{"formula": "tantalum cobalt germanide TaCo₄Ge₄", "sg": "P2₁, #4", "xc": "r²SCAN", "maximum local magnetic moment [μ_B]": 1.18, "volume magnetization μ0M [T]": 0.00, "abs(P(EF)) [%]": 46, "energetic preference for ferromagnetism over the lowest-lying alternative ordering [meV per magnetic atom]": -31}
{"formula": "SrYAlTiO₆", "sg": "P2₁, #4", "xc": "r²SCAN", "calculated band gap [eV]": 3.66}
{"formula": "α-GeSe", "xc": "optB86b-vdW", "total magnetic moment per atom [μ_B/atom]": 0.00}
{"formula": "bismuth magnesium hafnium oxide Bi₂MgHfO₈", "sg": "Imm2, #44", "xc": "r2SCAN+rVV10", "shear modulus [GPa]": 74, "Young's modulus of elasticity [GPa]": 193}
{"formula": "thulium platinum scandium oxide TmPtScO₅", "sg": "P1, #1", "xc": "r²SCAN", "mean atomic volume [Å3/atom]": 11.9}
{"formula": "Hf3N4", "sg": "C2/m", "case": "no spin", "xc": "r²SCAN", "heat of formation [eV/atom]": -1.88}
{"formula": "Pr₃Lu₃CrSbTe", "sg": "Pnnm, #58", "xc": "r²SCAN", "mass per unit volume [g/cm³]": 7.63, "E_compound − E_competing phases [meV/atom]": 212, "DOS at EF [per eV per atom]": 0.66}
{"formula": "Rb₃Sb₂Br₉", "sg": "P3̄m1, #164", "measured": "optical gap = 2.48 eV", "xc": "HSEsol", "calculated lowest direct bandgap [eV]": 2.30, "mass per unit volume [g/cm³]": 4.02, "E_compound − E_competing phases [meV/atom]": 16}
{"formula": "magnesium tantalum nitride Mg₃Ta₂N₄", "sg": "C2/m, #12", "xc": "r²SCAN", "total magnetic moment per atom [μ_B/atom]": 0.00}
{"formula": "TiSi₂N₄", "sg": "P4₁22, #91", "xc": "r²SCAN", "mean atomic volume [Å3/atom]": 9.1}
{"formula": "Sb₂O₃", "sg": "P2₁2₁2₁, #19", "xc": "diffusion Monte Carlo on cohesion (with LDA's fixed nodes, against r2SCAN)", "DMC correction to the cohesive energy [eV/atom]": 0.01}
{"formula": "vanadium antimonide V₃Sb₄", "sg": "Fmmm, #69", "xc": "the learned potential PET-OMATPES, at its own relaxed structure and not DFT's", "equilibrium volume predicted by a machine-learned interatomic potential [Å3/atom]": 23.65, "formation energy from a machine learning potential at its own optimized geometries [eV/atom]": -0.153, "ML-potential decomposition energy (negative if stable, all structures relaxed with the same potential) [meV/atom]": 30}
{"formula": "Cu₂GeO₄", "sg": "I4₁/a, #88", "case": "transition: Néel", "measured": "Cu2GeO4 (spinel, I41/amd): Curie-Weiss temperature = -89 K", "xc": "HSE06 fit to orders", "Weiss temperature θ from exchange constants fitted to HSE06 spin-configuration energies [K]": -101}
{"formula": "strontium magnesium oxide SrMg₂O₃", "sg": "P2₁/m, #11", "xc": "r²SCAN", "heat of formation [eV/atom]": -2.89}
{"formula": "CdPo", "sg": "Pnnm", "case": "(110) surface", "xc": "r²SCAN", "γ_surf [J/m²]": 0.17}
{"formula": "MnInO₂(BO₃)", "sg": "P3, #143", "xc": "r2SCAN+U", "mean atomic volume [Å3/atom]": 10.0}